compound  space group  case  experimental value  functional  remark  result
YAlGe2O7  C2  -  -  r2SCANh  -  calculated widest band gap in the vicinity of the Fermi level 5.340 eV; calculated energy gap between occupied and unoccupied states 5.340 eV
stibnite (Sb2S3)  -  C on the S site (2-fold site), 1 in 24  -  r2SCAN+rVV10  -  lattice parameter a 11.47 Å; lattice constant b 3.804 Å; lattice parameter c 11.22 Å; mean dopant-site bond length (CN = 2) 2.173 Å; relative change in volume per atom -0.877 %
Ba1 Ca1 Zn1  P4/mmm  (110)-oriented surface, 8.2 Å film  -  r²SCAN  -  ⟨d_NN⟩ 3.229 Å; slab thickness between the outermost nuclei 6.020 Å; minimum interatomic distance 3.076 Å
Br1 Mo3 S3  R-3  -  a = 9.55, c = 10.36 Å  r²SCAN  -  lattice parameter a 9.616 Å; lattice parameter c 10.45 Å
As1 Au1 Sr1  P-6m2  Cu on the Au site (site 2 of 2), 1 in 12  -  r2SCAN+SOC  doubtful: it includes the strain energy of another functional's geometry  substitution energy E_sub 0.44 eV
Co1 Ir1 Ti1  Imma  -  -  GGA-PBEsol  -  DOS within ~0.4 eV of E_F 1.359 states/eV per atom
Cd1 Hg2 Te4 Zn1  P-42m  Mg on the Zn site, 1 in 4  -  LDA  -  calculated energy gap between occupied and unoccupied states 0.029 eV
N1 Sc1 Sn1 Ti1  P6_3mc  neutral N vacancy, 32-atom cell  -  OFR2  -  DOS within ~0.4 eV of E_F 0.551 states/eV per atom
Al2 Y8 Zn1  C2/m  -  -  r²SCAN  -  DOS within ~0.4 eV of E_F 0.962 states/eV per atom
Be2 Se3 Zn1  Cc  (010)-oriented surface, 11.3 Å film  -  r²SCAN  -  E_vac − E_CBM 3.03 eV
B1 Fe2 Ni1  Pnma  (100)-oriented surface, 7.9 Å film  -  LDA  -  work function φ 4.23 eV
Al2 Ir2 Ni1 Ru3  -  thin (110)-oriented layer, about 8 Å thick (on the ordered crystal's own axes)  -  HSE03  -  calculated bandgap 0.00 eV